Compound, Case, Theory, Remark, A_iso(¹¹⁵In) [MHz], A_min(¹¹⁵In) (hyperfine principal value of smallest magnitude) [MHz], Second-strongest principal hyperfine coupling to the indium-115 nucleus [MHz], Largest-magnitude principal value of the ¹¹⁵In hyperfine tensor [MHz]
a-InGaZnO4 obtained at a quenching rate of 3 K ps⁻¹, "In atom (neighbours O at 2.05, 2.09, 2.18, 2.21 and 2.30 Å; nearest metal In at 3.32 Å; 5.6 Å from the defect) at an O vacancy (charge +1; the missing O was bonded to 2 In and 1 Zn; nearest metals In at 2.0 Å, In at 2.1 Å, Zn at 2.1 Å, Ga at 2.9 Å and Zn at 3.4 Å)", HSE06 on r2SCAN geometries, not checked against measurements; a learned potential made the glass; this method's Ga and In couplings were 30 to 70% too small in two measured radicals; the isotropic part lacks core polarization; this form is never the stable one in HSE06, 132, 128, 129, 138